Simulation summary

formula & functional & remark & result \\
\hline
crystalline Ru3Sc on amorphous Al2O3 with 7 O/nm² between them & r2SCAN & a learned potential made the glass; this method failed its lab check & effective work function (EWF) 4.694 eV \\
4H-SiC covered by Si0.9Al0.1O0.43N1.01 & r2SCAN with hybrid band edges & a learned potential made the glass & valence-edge offset (barrier for holes from the semiconductor into the insulator) 0.698 eV \\